Q: What does DFT (r2SCAN) give for CoMoP2 [No. 194]?
A: The calculated band gap E_g is 0.00 eV.

Task: estimate the DFT (r2SCAN) result for Hf3InP [No. 63].
Answer: density of electronic states g(E) within roughly 0.4 eV on either side of the Fermi level 0.595 states/eV per atom

Q: What does DFT (PBEsol) give for the (001) surface of CoIr6Ru5 [No. 71] (film thickness 11.3 Å)?
A: The surface energy per unit area is 3.51 J/m2.

Task: estimate the PET-MAD-S 1.6 (machine-learned potential) result for BaLa2Pt [No. 166].
Answer: lowest zone-center optical phonon frequency (negative if imaginary) 23.98 1/cm